Within TASK, interstitial H near the interface of pseudomorphic Si0.75Ge0.25 on Si(001) (8.3 Å into the Si0.75Ge0.25 from interface 1, bonded to 2 Si at charge +1, bonded to 1 Si at charge -1) (remark: one site in one model; the same calculation in HSE06 missed its lab check) is found to have a Hubbard U of the defect level, U_eff, with q = 0 as the middle charge state of -0.40 eV.